{"formula": "interstitial O in amorphous In-Ga-Zn oxide (In:Ga:Zn = 5:1:3)", "case": "at a site where it rests at charge 0 as a peroxide ion, with O bonded to Zn at 2.03 Å, In at 2.18 Å, In at 2.65 Å, and O bonded to In at 2.10 Å, In at 2.16 Å", "xc": "HISS", "remark": "a learned potential made the glass; not checked against measurements, and a related check on crystals missed; a single hole may be bound too weakly; one site in one model", "effective correlation energy U [eV]": -0.52}
{"formula": "an interstitial O2 molecule in amorphous In-Ga-Zn oxide (In:Ga:Zn = 2:1:1)", "case": "at a site beside a void where it rests at charge 0 as a triplet O2 molecule, with O bonded to no metal, and O bonded to Zn at 2.38 Å, In at 2.63 Å", "xc": "DD-PBE0", "remark": "a learned potential made the glass; not checked against measurements, and a related check on crystals missed; one site in one model", "effective correlation energy U [eV]": -0.26}
{"formula": "substitutional N on the O site in amorphous In-Ga-O (In:Ga = 1:5)", "case": "3-fold O site, pre-defect bonds to Ga of 1.87/1.91/1.92 Å", "xc": "HSE06", "remark": "a learned potential made the glass; not checked against measurements, and a related check on crystals missed; a single hole may be bound too weakly; one site in one model", "effective correlation energy U [eV]": 0.15}
{"formula": "interstitial O in a non-crystalline In-Ga-Zn mixed oxide (In:Ga:Zn = 1:1:2 by moles of metal)", "case": "site relaxing to an O–O peroxide dimer in the 0 charge state, with neighbors Ga at 1.94 Å and Zn at 1.98 and 2.24 Å on one end, Zn at 2.09 and 2.22 Å on the other", "xc": "HSE06 (relaxed in HSE06)", "remark": "a learned potential made the glass; not checked against measurements, and a related check on crystals missed; one site in one model", "effective correlation energy U [eV]": -0.52}
{"formula": "N on O's site in amorphous In-Ga oxide (In:Ga = 2:1)", "case": "at an O site originally bonded to Ga at 1.85 Å, In at 2.17 Å, In at 2.18 Å, Ga at 2.23 Å", "xc": "DD-PBE0", "remark": "a learned potential made the glass; not checked against measurements, and a related check on crystals missed; a single hole may be bound too weakly; one site in one model", "effective correlation energy U [eV]": -0.26}
{"formula": "substitutional N on the O site in amorphous Ga-Zn-O (Ga:Zn = 1:1)", "case": "in place of an O atom that had two Ga neighbors at 1.84 and 1.86 Å and one Zn neighbor at 1.94 Å", "xc": "r2SCAN", "remark": "a learned potential made the glass; not checked against measurements, and a related check on crystals missed; a single hole may be bound too weakly; one site in one model", "effective correlation energy U [eV]": 0.86}
{"formula": "one N atom replacing one O atom in a-In2O3", "case": "at an O site with original In–O bond lengths of 2.06, 2.13, 2.21 and 2.44 Å", "xc": "HISS", "remark": "a learned potential made the glass; not checked against measurements, and a related check on crystals missed; a single hole may be bound too weakly; one site in one model", "effective correlation energy U [eV]": -0.56}
{"formula": "molecular O2 trapped interstitially in an amorphous In/Ga/Zn oxide, In:Ga:Zn = 2:3:1", "case": "site: beside a void, form at q = 0: triplet O2, metal bonds: none on either O", "xc": "r2SCAN", "remark": "a learned potential made the glass; not checked against measurements, and a related check on crystals missed; one site in one model", "effective correlation energy U [eV]": -0.89}
{"formula": "near-interface oxygen vacancy in a-Al2O3/a-InGa3Zn2O8", "case": "z = 5.0 Å into a-InGa3Zn2O8 (z = 0 at interface 1), bonding neighbors: 2 Ga, 2 Zn", "xc": "HSE06", "remark": "one site in one model; includes a wider rearrangement of the stack; not converged with the cell's size; a lower structure may be missing; this method missed its lab check", "effective correlation energy U (charge +1) [eV]": -0.95}
{"formula": "an N vacancy near the interface of Si2N2O on Si(001)", "case": "0.4 Å into the Si from interface 2, at a site bonded to 3 Si", "xc": "TASK", "remark": "one site in one model; the same calculation in HSE06 missed its lab check", "effective correlation energy U (charge 0) [eV]": -0.20}
{"formula": "oxygen interstitial (O_i) in low-density amorphous InGaZnO4, density 5.24 g/cc", "case": "at a site where it rests at charge 0 as a peroxide ion, with O bonded to Ga at 1.99 Å, In at 2.21 Å, and O bonded to Zn at 2.07 Å, In at 2.25 Å, Zn at 2.29 Å", "xc": "HISS", "remark": "a learned potential made the glass; not checked against measurements, and a related check on crystals missed; a single hole may be bound too weakly; one site in one model; includes a lasting rearrangement of the glass; a lower form of another sort isn't counted", "effective correlation energy U [eV]": -1.70}
{"formula": "interstitial C near the interface of SiO2 on the polar faces of 4H-SiC", "case": "6.8 Å into the 4H-SiC from interface 1, the Si face, (0001), of 4H-SiC against SiO2, bonded to 1 C + 2 Si at charge +2, bonded to 1 C + 3 Si at charge -2", "xc": "r2SCAN", "remark": "one site in one model; a lower state of another sort isn't counted; the same calculation in HSE06 missed its lab check", "effective correlation energy U (charge +1) [eV]": 0.67}
{"formula": "V_Si defect near SiO2-covered Si(001) (model 3)", "case": "0.6 Å into Si from interface 2, site bonded to 2 O and 2 Si", "xc": "r2SCAN", "remark": "one site in one model; includes a wider rearrangement of the stack; not converged with the cell's size; the same calculation in HSE06 missed its lab check", "effective correlation energy U (charge +1) [eV]": 1.39, "effective correlation energy U (charge 0) [eV]": 1.56, "effective correlation energy U (charge -1) [eV]": -0.75}
{"formula": "near-interface Si DB (back bonds to 2 Si + 1 Ge) in nitrided SiO2/strained Si0.75Ge0.25(110) (lattice-matched to Si)", "case": "within Si0.75Ge0.25, 0.7 Å from interface no. 1", "xc": "HISS", "remark": "one site in one model; the same calculation in HSE06 failed its lab check on Si and SiC", "effective correlation energy U (charge 0) [eV]": 1.06}
{"formula": "substitutional N on the O site in amorphous Ga-Zn-O (Ga:Zn = 1:5)", "case": "in place of an O atom that had two Zn neighbors at 1.88 and 1.90 Å and one Ga neighbor at 1.98 Å", "xc": "DD-PBE0", "remark": "a learned potential made the glass; not checked against measurements, and a related check on crystals missed; a single hole may be bound too weakly; one site in one model; includes a lasting rearrangement of the glass", "effective correlation energy U [eV]": -0.23}
{"formula": "near-interface oxygen vacancy in a-Al2O3/a-SiO2", "case": "within a-Al2O3, 2.6 Å beyond interface 1, first shell of 3 Al", "xc": "TASK", "remark": "one site in one model; not converged with the cell's size; the same calculation in HSE06 missed its lab check", "effective correlation energy U (charge -1) [eV]": -0.78}
{"formula": "an O vacancy near the interface of amorphous SiO2 on amorphous InGaZnO4", "case": "3.1 Å into the amorphous InGaZnO4 from interface 2, at a site bonded to 1 Ga + 1 In + 1 Zn", "xc": "HISS", "remark": "one site in one model; not converged with the cell's size; a lower structure may be missing; the same calculation in HSE06 missed its lab check", "effective correlation energy U (charge +1) [eV]": -0.24}
{"formula": "an interstitial O2 molecule in amorphous In-Ga-Zn oxide (In:Ga:Zn = 5:1:6)", "case": "at a site beside a void where it rests at charge 0 as a triplet O2 molecule, with O bonded to no metal, and O bonded to no metal", "xc": "r2SCAN", "remark": "a learned potential made the glass; not checked against measurements, and a related check on crystals missed; one site in one model; includes a lasting rearrangement of the glass", "effective correlation energy U [eV]": 0.10}
{"formula": "an O vacancy near the interface of amorphous Hf0.5Zr0.5O2 on amorphous SiO2", "case": "2.7 Å into the amorphous Hf0.5Zr0.5O2 from interface 1, at a site bonded to 2 Hf + 1 Zr", "xc": "HISS", "remark": "one site in one model; includes a wider rearrangement of the stack; not converged with the cell's size; a lower structure may be missing; the same calculation in HSE06 missed its lab check", "effective correlation energy U (charge +1) [eV]": -0.39}
{"formula": "interstitial O in amorphous Ga2O3", "case": "at a site where it rests at charge 0 as a peroxide ion, with O bonded to Ga at 1.89 Å, Ga at 2.02 Å, and O bonded to Ga at 1.88 Å, Ga at 2.05 Å", "xc": "HSE06 (relaxed in HSE06)", "remark": "a learned potential made the glass; not checked against measurements, and a related check on crystals missed; one site in one model", "effective correlation energy U [eV]": -1.13}
{"formula": "nitrogen incorporated in place of oxygen in an amorphous oxide of In, Ga and Zn in the atomic ratio 1:3:2", "case": "in place of an O atom that had two Ga neighbors at 1.84 and 1.85 Å and one Zn neighbor at 1.99 Å", "xc": "HSE06", "remark": "a learned potential made the glass; not checked against measurements, and a related check on crystals missed; a single hole may be bound too weakly; one site in one model", "effective correlation energy U [eV]": 0.22}
{"formula": "molecular O2 interstitial defect in amorphous GaZnO (Ga/Zn = 1/2)", "case": "site: beside a void, form at q = 0: triplet O2, metal bonds: none on either O", "xc": "r2SCAN", "remark": "a learned potential made the glass; not checked against measurements, and a related check on crystals missed; one site in one model; includes a lasting rearrangement of the glass", "effective correlation energy U [eV]": 0.14}
{"formula": "O vacancy near the interface of amorphous Al2O3 on bixbyite In2O3(001)", "case": "0.0 Å into the bixbyite In2O3 from interface 1, at a site bonded to 1 Al + 2 In", "xc": "TASK", "remark": "one site in one model; not converged with the cell's size; the same calculation in HSE06 missed its lab check", "effective correlation energy U (charge +1) [eV]": -0.73}
{"formula": "oxygen interstitial (O_i) in amorphous In-Ga oxide with In:Ga = 1:2", "case": "O_a–O_b peroxo species when q = 0, r(O_a–Ga) = 2.00 Å, r(O_a–In) = 2.27 Å, r(O_b–Ga) = 1.91, 2.02 Å", "xc": "DD-PBE0", "remark": "a learned potential made the glass; not checked against measurements, and a related check on crystals missed; a single hole may be bound too weakly; one site in one model", "effective correlation energy U [eV]": -0.12}
{"formula": "missing O atom near the interface of a Si4O5N2 film on Si(001)", "case": "within a-Si4O5N2, 2.8 Å beyond interface 1, first shell of 2 Si", "xc": "r2SCAN", "remark": "one site in one model; includes a wider rearrangement of the stack; not converged with the cell's size; the same calculation in HSE06 missed its lab check", "effective correlation energy U (charge +1) [eV]": -0.34}
{"formula": "N on O's site in amorphous In-Ga-Zn oxide (In:Ga:Zn = 4:1:1)", "case": "mean over 4 sites with 3 In around the replaced O", "xc": "HSE06", "remark": "a learned potential made the glass; not checked against measurements, and a related check on crystals missed; a single hole may be bound too weakly", "effective correlation energy U [eV]": 0.38}
{"formula": "H interstitial near the amorphous Al2O3/amorphous InGaZn4O7 interface", "case": "1.7 Å from interface 2 in a-InGaZn4O7, bonded to 1 O for q = +1 and to 2 Zn for q = -1", "xc": "HSE06", "remark": "one site in one model; its depth differs with its charge; this method missed its lab check", "effective correlation energy U (charge 0) [eV]": -3.84}
{"formula": "an O vacancy near the interface of amorphous HfO2 on amorphous Al2O3", "case": "0.5 Å into the amorphous Al2O3 from interface 2, at a site bonded to 2 Al + 1 Hf", "xc": "HSE06", "remark": "one site in one model; this method missed its lab check", "effective correlation energy U (charge 0) [eV]": 2.21, "effective correlation energy U (charge -1) [eV]": -0.15}
{"formula": "single Si vacancy in the near-interface region of Si3N4 on (001)-oriented Si", "case": "5.5 Å into the Si from interface 2, Si coordination 4", "xc": "HSE06", "remark": "one site in one model; this method missed its lab check", "effective correlation energy U (charge -1) [eV]": 0.23}
{"formula": "N vacancy near the interface of Si3N4 on the polar faces of Al0.25Ga0.75N", "case": "2.3 Å deep in a-Si3N4 on N-face Al0.25Ga0.75N (000-1), interface 2, 3 Si neighbours", "xc": "HISS", "remark": "one site in one model; the defect moves or rebonds away from this site; not converged with the cell's size; the same calculation in HSE06 missed its lab check", "effective correlation energy U (charge -2) [eV]": -1.60}
{"formula": "peroxide-type STH defect (q = +2) in a-InGaZnO (In/Ga/Zn = 1/1/4)", "case": "averaged over sites at the valence band maximum", "xc": "HSE06 (relaxed in HSE06)", "remark": "a learned potential made the glass; not checked against measurements, and a related check on crystals missed", "effective correlation energy U [eV]": -0.58}
{"formula": "oxygen vacancy close to the interface between amorphous Al2O3 and (-201) β-Ga2O3", "case": "within a-Al2O3, 5.4 Å beyond interface 2, first shell of 3 Al", "xc": "r2SCAN", "remark": "one site in one model; not converged with the cell's size; a lower structure may be missing; the same calculation in HSE06 missed its lab check", "effective correlation energy U (charge +1) [eV]": -0.73}